* the gas-phase dissociation TeH(tBu)⁻ (in loosely held pieces) → TeH + tBu⁻: ωB97M-V//ωB97X-D3(BJ) (remark: not checked against measurements) dissociation energy at 0 K 2.33 eV
* gas-phase dissociation CH2NHMe⁻ → NHMe + CH2⁻, parent molecule: methylaminomethyl radical: ωB97M-V//ωB97X-D3(BJ) (remark: not checked against measurements; more diffuse functions might bind the anion more; the ion is at best metastable) dissociation energy at 0 K 3.10 eV
* the gas-phase dissociation TaF(NH2)⁺ → Ta(NH2) + F⁺: ωB97M-V//ωB97X-D3(BJ) (remark: not checked against measurements; a ground state's spin is unsure) dissociation energy at 0 K 16.65 eV
* the gas-phase dissociation ZrCl2Br2⁺ → ZrCl2Br⁺ + Br: ωB97M-V//ωB97X-D3(BJ) (remark: not checked against measurements) dissociation energy at 0 K 1.47 eV
* gas-phase dissociation Ir(MeCp)(CO)2⁺ → Ir(MeCp)(CO) + CO⁺: ωB97M-V//ωB97X-D3(BJ) (remark: not checked against measurements; a ground state's spin is unsure) dissociation energy at 0 K 9.84 eV
* unimolecular decomposition RuOF4⁻ → F⁻ + RuOF3 in vacuum: ωB97M-V//ωB97X-D3(BJ) (remark: not checked against measurements; a ground state's spin is unsure) dissociation energy at 0 K 3.94 eV
* gas-phase dissociation InH3(NMe3)⁻ (in loosely held pieces) → InH3⁻ + NMe3: ωB97M-V//ωB97X-D3(BJ) (remark: not checked against measurements; the ion is at best metastable; a dipole-bound anion wouldn't show in this basis) dissociation energy at 0 K 0.16 eV
* the gas-phase dissociation BF2I⁻ → BF2 + I⁻: ωB97M-V//ωB97X-D3(BJ) (remark: not checked against measurements) dissociation energy at 0 K 0.84 eV
* gas-phase dissociation Ru(CO)4(NMe3)⁺ → Ru(CO)3(NMe3)⁺ + CO: ωB97M-V//ωB97X-D3(BJ) (remark: not checked against measurements; far from the other functionals) dissociation energy at 0 K 0.94 eV
* the gas-phase dissociation La(tBu)Cl2⁻ → La(tBu)Cl⁻ (rearranged) + Cl: ωB97M-V//ωB97X-D3(BJ) (remark: not checked against measurements) dissociation energy at 0 K 5.50 eV
* gas-phase dissociation IrCp(C2H4)⁺ → Ir(C2H4)⁺ + Cp: ωB97M-V//ωB97X-D3(BJ) (remark: not checked against measurements) dissociation energy at 0 K 4.49 eV
* gas-phase dissociation Fe(CO)4(NCMe)⁻ (in loosely held pieces) → Fe(CO)4⁻ + MeCN, NCMe: acetonitrile: ωB97M-V//ωB97X-D3(BJ) (remark: not checked against measurements; the double hybrid and the other functionals disagree) dissociation energy at 0 K 0.43 eV
* gas-phase dissociation SnH2Ph⁺ → SnH2 + Ph⁺: ωB97M-V//ωB97X-D3(BJ) (remark: not checked against measurements) dissociation energy at 0 K 3.50 eV
* gas-phase dissociation CoCl2(NCMe)⁺ → CoCl(NCMe)⁺ + Cl, NCMe: acetonitrile: ωB97M-V//ωB97X-D3(BJ) (remark: not checked against measurements) dissociation energy at 0 K 1.57 eV
* gas-phase dissociation SiCl(OMe)2⁺ → Si(OMe)2⁺ + Cl: ωB97M-V//ωB97X-D3(BJ) (remark: not checked against measurements) dissociation energy at 0 K 4.64 eV
* gas-phase dissociation Ni(OH)(Me-amd)⁺ → Ni(Me-amd)⁺ + OH, Me-amd: N,N'-dimethylacetamidinato: ωB97M-V//ωB97X-D3(BJ) (remark: not checked against measurements; a ground state's spin is unsure) dissociation energy at 0 K 2.78 eV
* the gas-phase dissociation BHEt2⁺ → BEt2 + H⁺: ωB97M-V//ωB97X-D3(BJ) (remark: not checked against measurements) dissociation energy at 0 K 8.34 eV
* reaction NiFCl⁺(g) → NiCl(g) + F⁺(g): ωB97M-V//ωB97X-D3(BJ) (remark: not checked against measurements; a ground state's spin is unsure; an electronic state is unsure) dissociation energy at 0 K 10.35 eV
* gas-phase dissociation HfCl2(NMe2)2⁻ → HfCl(NMe2)2⁻ + Cl: ωB97M-V//ωB97X-D3(BJ) (remark: not checked against measurements) dissociation energy at 0 K 5.16 eV
* the gas-phase dissociation GeOCl2⁺ → GeOCl + Cl⁺: ωB97M-V//ωB97X-D3(BJ) (remark: not checked against measurements) dissociation energy at 0 K 5.97 eV
* gas-phase dissociation GeH(OMe)2⁺ → GeH(OMe)⁺ + OCH3: ωB97M-V//ωB97X-D3(BJ) (remark: not checked against measurements) dissociation energy at 0 K 3.77 eV
* gas-phase dissociation SbCl2(NHMe)⁻ → SbCl(NHMe)⁻ + Cl: ωB97M-V//ωB97X-D3(BJ) (remark: not checked against measurements) dissociation energy at 0 K 3.52 eV
* the gas-phase dissociation GeCl3(OPh)⁺ → GeCl2(OPh) + Cl⁺: ωB97M-V//ωB97X-D3(BJ) (remark: not checked against measurements) dissociation energy at 0 K 8.52 eV
* gas-phase dissociation Sn(hmds)2⁻ → Sn(hmds) + hmds⁻, hmds: bis(trimethylsilyl)amido: ωB97M-V//ωB97X-D3(BJ) (remark: not checked against measurements) dissociation energy at 0 K 1.98 eV